First-principles data

baddeleyite-type hafnium(IV) oxide, Ba incorporated on the Hf sublattice adjacent to interstitial Li (Ba_Hf–Li_i), charge -1, atom: Ba with 8 O at 2.37 to 3.28 Å, part of the defect by PBEsol ΔSCF on r2SCAN geometries (remark: such values missed their lab check, which had only other elements) => Ba 3d XPS chemical shift vs. Ba on the Hf site (q = -2) 0.36 eV